DFT results

pyrite-type MgSe$_2$ was studied in r2SCAN, where its density equals 4.46 g/cm³, its energy above competing phases equals -12 meV/atom and its cohesive energy equals 3.25 eV/atom.

Cu$_2$Si$_2$As$_3$P [P2$_1$/m] was studied in r2SCAN, where its root-mean-square Fermi velocity equals 2.95 10⁵ m/s, its plasma frequency along a equals 0.87 eV, its plasma frequency along b equals 1.58 eV and its plasma frequency along c equals 0.78 eV.

PbInSeI [R3m] was studied in HSE06, where its computed band gap equals 0.8 eV.

Within PBEsol, the (104) facet of YCo$_2$Si$_2$ [I4/mmm] (no spin) is found to have a surface energy of 2.1 J/m².

The (110) facet of CsRbTlAsTe$_3$ [P2$_1$3] was studied in r²SCAN+rVV10, where its surface energy equals 0.3 J/m².

Mg4Zr13O30 [P-1] was studied in a fit to the RPA's screening (on r²SCAN's bands), where its inverse range of the screening equals 1.41 Å⁻¹.

Li$_2$Sr$_2$Ca$_2$Ge$_2$Te$_4$Se$_3$ [R$\bar{3}$m] was studied in r²SCAN+rVV10, where its static dielectric constant equals 48.

Ti$_2$Be$_2$C$_3$ [P6$_3$/mmc] was studied in r2SCAN, where its density equals 4.00 g/cm³, its energy above competing phases equals 133 meV/atom, its cohesive energy equals 6.23 eV/atom and its states at Fermi level equals 0.11 per eV per atom.

Within r²SCAN+U, Ni4TaNb3Sb4O24 [P2] is found to have a bulk modulus of 195 GPa.

antimony telluroiodide (SbTeI) [R$\bar{3}$] (temperature: 600, bands: hse06, doping: 21) was studied in r²SCAN's bands fitted to HSE06's (with spin-orbit coupling), where its band gap of the bands used, in HSE06 with spin-orbit coupling, negative for an overlap equals 0.86 eV.

Sc$_2$Zr$_2$GeO$_6$(BO$_3$)$_2$ [C2] was studied in HSE06, where its computed band gap equals 5.2 eV.

Within r2SCAN, TiO(SeO$_3$) [P2$_1$2$_1$2$_1$] is found to have an electronic permittivity of 4.67.